Ni3 Si2 Te4 in R-3m was studied in r2SCAN+rVV10, where its occupied Ni d-band center equals -3.01 eV.